PBE run on rutile HfO2 (P4_2/mnm, #136), substitutional N impurity at the O site, site fraction 1/16 finished: calculated widest band gap in the vicinity of the Fermi level = 2.780 eV, calculated occupied-unoccupied gap = 0.803 eV [expt.: undoped HfO2 (phase not stated): band gap 5.5 eV (approximate)]
HSE06 run on rhombohedral BiFeO3 (R3c), neutral O vacancy, 40-atom cell finished: calculated widest band gap in the vicinity of the Fermi level = 1.695 eV, calculated occupied-unoccupied gap = 1.695 eV, net spin magnetisation per cell = 0.000 Bohr magnetons, highest spin moment of any atom = 3.928 Bohr magnetons